Computed values

[binary-encounter-Bethe (BEB) theory on Hartree-Fock orbitals with an ωB97M-V threshold] gaseous TeMe(NCO), name: (isocyanato)(methyl)tellurium (remark: not checked against measurements): maximum total EI cross section = 11.6 Å², electron energy E_max at peak ionization cross section = 73 eV
[binary-encounter-Bethe (BEB) theory on Hartree-Fock orbitals with an ωB97M-V threshold] gaseous LaCl3(NH3), name: amminetrichlorolanthanum (remark: not checked against measurements; Hartree-Fock's electronic state may differ from DFT's): maximum total EI cross section = 17.6 Å², electron energy E_max at peak ionization cross section = 70 eV